{"formula": "As2 In6 N3 P1", "sg": "P31m, No. 157", "xc": "N12", "remark": "doubtful: it includes the strain energy of another functional's geometry", "heat of formation [eV atom⁻¹]": 0.23}
{"formula": "Fe2Si3", "sg": "P-3m1", "case": "Ru substituting for Fe, 1 in 18", "xc": "DFT (LDA)", "density of states N(E) averaged over approximately E_F ± 0.4 eV [states/eV per atom]": 0.611}